Crystal; System; Method; Remark; ¹⁷O quadrupole coupling C_Q (eQV_zz/h) [MHz]; Asymmetry parameter η of the electric field gradient tensor
amorphous InGaZnO4; "O atom (neighbours Zn at 1.86 Å (which has 3 O), In at 2.04 Å (5 O), In at 2.10 Å (5 O); 3.3 Å from the defect) at an O vacancy (charge +2; the missing O was bonded to 2 In and 1 Ga; nearest metals In at 2.3 Å, Ga at 2.9 Å, In at 3.0 Å, Ga at 3.7 Å and Ga at 3.8 Å)"; HSE06 on r2SCAN geometries; "such values missed their lab check; a learned potential made the glass"; 4.76; 0.05